Calculated properties

α-aluminum oxide [R-3c, no. 167], gallium-hydrogen pair (Ga_Al–Hᵢ), charge +1, atom: Al with 6 O at 1.78 to 2.17 Å, 2.1 Å from the defect by r2SCAN ΔSCF (remark: such values missed their lab check, which had only other elements) → ΔEB(Al 2p) relative to the perfect crystal 0.67 eV, initial-state contribution to the Al 2p core-level shift relative to the perfect crystal 0.68 eV, final-state term of the Al 2p CLS (referenced to the defect-free bulk) -0.01 eV
wurtzite aluminum nitride [P6₃mc, no. 186], strontium incorporated on the aluminum sublattice (SrAl), charge -1, atom: Al with 4 N at 1.82 to 1.92 Å, 3.2 Å from the defect by r2SCAN ΔSCF (remark: such values missed their lab check, which had only other elements) → ΔEB(Al 2p) relative to the perfect crystal -0.69 eV, initial-state contribution to the Al 2p core-level shift relative to the perfect crystal -0.66 eV, final-state term of the Al 2p CLS (referenced to the defect-free bulk) -0.03 eV
Al2O3 on Ga-terminated GaSb(001), Al atom (bonded to 4 O at 1.71 to 1.81 Å; 1.9 Å into the amorphous Al2O3 from the interface) in a stack by HSE06 ΔSCF (remark: atoms' shifts narrowly missed their lab check; one small model of the interface; the frozen core made Al's shifts 12% off in test molecules) → Al 2p XPS peak shift towards higher binding energy from the average position inside the amorphous Al₂O₃ -0.72 eV
HfO₂ on Al₂O₃ (both amorphous), Al atom (bonded to 4 O at 1.81 to 2.04 Å; 1.5 Å from the defect's centre; 1.0 Å into the amorphous Al2O3 from the interface) at an O vacancy (charge 0; 1.0 Å into the amorphous Al2O3 from the interface) in a stack by HSE06 ΔSCF (remark: atoms' shifts narrowly missed their lab check; one small model of the interface; the frozen core made Al's shifts 12% off in test molecules) → Al 2p core-electron binding energy shift (ΔCEBE), zeroed at the interior average of the amorphous Al₂O₃ film without the defect -0.98 eV
Al2O3 on Si(001), Al atom (bonded to 6 O at 1.82 to 2.28 Å; 3.7 Å into the amorphous Al2O3 from the interface) in a stack by PBEsol ΔSCF on HSE06 geometries (remark: atoms' shifts narrowly missed their lab check; one small model of the interface; the frozen core made Al's shifts 12% off in test molecules) → Al 2p XPS peak shift towards higher binding energy from the average position inside the amorphous Al₂O₃ 0.09 eV, Al 2p XPS shift (initial-state part, referenced to the average peak position inside the amorphous Al₂O₃ film) 0.31 eV, electronic relaxation contribution to the Al 2p BE shift from the average over interior aluminum atoms of the amorphous Al₂O₃ -0.22 eV
Al2O3 on Al0.25Ga0.75N(0001), Al atom (bonded to 3 O at 1.75 to 1.85 Å and 1 Al at 2.66 Å; 1.7 Å from the defect's centre; 4.6 Å into the amorphous Al2O3 from the interface at the Ga face (0001) of Al0.25Ga0.75N) at an O vacancy (charge 0; 4.8 Å into the amorphous Al2O3 from the interface at the Ga face (0001) of Al0.25Ga0.75N) in a stack by r2SCAN ΔSCF on HSE06 geometries (remark: atoms' shifts narrowly missed their lab check; one small model of the interface; the glass has partly ordered; atoms move off their sites; the frozen core made Al's shifts 12% off in test molecules; includes this model's interface dipole) → Al 2p core-level shift relative to the mean binding energy inside defect-free Al₀.₂₅Ga₀.₇₅N 0.19 eV
Al₀.₂₅Ga₀.₇₅N grown pseudomorphically on GaN(0001), Al atom (bonded to 1 H at 1.76 Å and 4 N at 1.93 to 2.00 Å; bonded to the added H; 0.9 Å into the Al0.25Ga0.75N from the interface at the N face (000-1) of GaN) at interstitial H (charge -1; 0.3 Å into the Al0.25Ga0.75N from the interface at the N face (000-1) of GaN) in a stack by r2SCAN ΔSCF on HSE06 geometries (remark: atoms' shifts narrowly missed their lab check; one small model of the interface; the alloy is an ordered stand-in; the frozen core made Al's shifts 12% off in test molecules) → Al 2p BE shift vs. the same atom without the defect -0.61 eV
IGZO (InGaZnO₄) [P2/m, no. 10], aluminum-hydrogen pair (Al_Ga–Hᵢ), Ga and Zn ordered in rows, charge +1, atom: Al with 5 O at 1.80 to 2.02 Å, part of the defect by HSE06 ΔSCF on r2SCAN geometries (remark: such values missed their lab check, which had only other elements) → Al 2p core-level shift with respect to Al_Ga in the 0 charge state 0.67 eV
diamond cubic Si [Fd-3m], Al on Si's site next to interstitial Li, charge 0, atom: Al with 4 Si at 2.37 to 2.47 Å and 1 Li at 2.44 Å, part of the defect by PBEsol ΔSCF on r2SCAN geometries (remark: such values missed their lab check, which had only other elements; one k-point can split like atoms by about 0.3 eV) → Al 2p core-level shift with respect to Al_Si in the -1 charge state 0.52 eV
Al₂O₃-covered GaN(0001), Al atom (bonded to 4 O at 1.69 to 1.84 Å; 2.3 Å from the defect's centre; 1.8 Å into the amorphous Al2O3 from the interface at the Ga face (0001) of GaN) at an O vacancy (charge +2; 0.8 Å into the amorphous Al2O3 from the interface at the Ga face (0001) of GaN) in a stack by r2SCAN ΔSCF on HSE06 geometries (remark: atoms' shifts narrowly missed their lab check; one small model of the interface; the glass has partly ordered; includes a wider rearrangement of the stack; the frozen core made Al's shifts 12% off in test molecules) → Al 2p BE shift vs. the same atom without the defect 0.81 eV
Al₂O₃ on InGa₃Zn₂O₈ (both amorphous), Al atom (bonded to 4 O at 1.81 to 2.23 Å; 1.6 Å from the defect's centre; 3.7 Å into the amorphous Al2O3 from the interface) at an O vacancy (charge 0; 5.2 Å into the amorphous Al2O3 from the interface) in a stack by HSE06 ΔSCF (remark: atoms' shifts narrowly missed their lab check; one small model of the interface; the frozen core made Al's shifts 12% off in test molecules) → Al 2p core-electron binding energy shift (ΔCEBE), zeroed at the interior average of the amorphous Al₂O₃ film without the defect -0.81 eV
Al₂O₃/In₀.₅Ga₀.₅As(001) with the substrate ending in a cation plane, Al atom (bonded to 5 O at 1.87 to 1.97 Å; 4.5 Å into the amorphous Al2O3 from the interface) in a stack by PBEsol ΔSCF on HSE06 geometries (remark: atoms' shifts narrowly missed their lab check; one small model of the interface; the alloy is an ordered stand-in; the frozen core made Al's shifts 12% off in test molecules) → Al 2p XPS peak shift towards higher binding energy from the average position inside the amorphous Al₂O₃ 0.25 eV, Al 2p XPS shift (initial-state part, referenced to the average peak position inside the amorphous Al₂O₃ film) 0.29 eV, electronic relaxation contribution to the Al 2p BE shift from the average over interior aluminum atoms of the amorphous Al₂O₃ -0.04 eV